| crystal | symmetry | system | functional | result |
|---|---|---|---|---|
| triclinic stannous thiocyanate | P-1, no. 2 | - | HSE06 hybrid DFT | hole Fermi surface complexity factor (HSE06) 4.0; hole mass m_h along the lowest-mass direction with the HSE06 hybrid functional 0.40 m₀; maximum effective mass of holes over all directions with the HSE06 hybrid functional 4.64 m₀; HSE06 minimum direct VB1–VB2 splitting near the VBM 0.02 eV; assured HSE06 complexity factor for holes 3.7; assured valence-band density of states effective mass at the HSE06 level 2.23 m₀ |
| monoclinic FeLaO6SnSr | Pc, no. 7 | (010)-oriented surface | r2SCAN+U | specific surface energy 1.24 J m⁻² |
| zinc-blende ZnS | F-43m | - | r2SCAN with the gap of HSE06, with independent particles | largest principal refractive index at 1550 nm 2.30 |
| tetragonal MnNbPd6 | P4/mmm, no. 123 | - | r2SCAN, Reuss's bound at 300 K | bulk modulus (Reuss bound) at 300 K calculated with r²SCAN 168.6 GPa |
| orthorhombic InS3Sc | Fddd, no. 70 | - | HSE06 hybrid DFT | calculated energy gap 2.35 eV |
| tetragonal Rh2Ru | I4/mmm, no. 139 | - | r2SCAN+rVV10 | ratio of the two largest principal plasma energies (smaller/larger) 1; α_sol (flat surface) 18 %; visible light transmittance of a film 10 nm thick 8 %; plasmonic figure of merit −ε′/ε″ at 1550 nm 0.93; reflectivity R(λ = 1550 nm) 90 %; polarization-dependent reflectance difference (1550 nm) 2 points |
| GaAl3N4 | Pmn21 | - | G0W0@r2SCAN (with r2SCAN's spin-orbit coupling added) | smallest direct bandgap in single-shot GW (G₀W₀) with spin–orbit effects 5.61 eV; calculated E_g,dir − E_g (G0W0+SOC) 0.00 eV |
| orthorhombic K2Pd3Se4 | Fddd, no. 70 | - | r2SCAN+rVV10 | density 5.30 g cm⁻³; formation energy with respect to competing phases -33 meV per atom; energy of cohesion 3.67 eV/atom |
| tetragonal P2Rh5Sc2 | P4/mmm, no. 123 | - | r2SCAN+rVV10 | density 8.34 g cm⁻³; formation energy with respect to competing phases 17 meV per atom; energy of cohesion 5.99 eV/atom; density of states at the Fermi energy 0.39 per eV per atom |
| rhombohedral AlSe3Y | R3m, no. 160 | - | r2SCAN+rVV10 | formation energy per atom -1.53 eV/atom |
| monoclinic AgCuHgS4Si | Pc, no. 7 | - | r2SCAN+rVV10 | volume per atom 20.4 Å^3/atom |
| orthorhombic Au2Sc7Te2 | Imm2, no. 44 | - | Boltzmann equation in the hybrid HSE06 | relative weight of the Wigner coherence term in κ_lat at 300 K (BTE with the HSE06 hybrid functional) 5.65 %; HSE06 average phonon linewidth-to-frequency ratio at 300 K 2.1 % |
| YbAuIn | P-62m | - | r2SCAN meta-GGA | shear elastic modulus 29 GPa; Young's modulus 77 GPa |
| orthorhombic CuHf4Pd | Cmmm, no. 65 | - | r2SCAN meta-GGA | net magnetization 0.00 Bohr magnetons per atom |
| hexagonal yttrium orthophosphate | - | - | r2SCAN meta-GGA | net magnetization 0.00 Bohr magnetons per atom |
| monoclinic N2OS3 | Cc, no. 9 | - | BSE on r2SCAN | O K-edge linear dichroism 3.40 Mb; Bethe-Salpeter exciton binding energy E_b of the first O 1s absorption peak 2.3 eV |